Calculated properties

## pyrite-type PdSb₂
DFT-PBE results
remark: without LO-TO splitting
top zone-centre optical mode: 181 cm^-1

## ZrWC₂ (space group No. 187), uniaxial [1-100] strain of -1.2%
DFT-PBEsol results
strain averaged over the two transverse directions: 0.269 %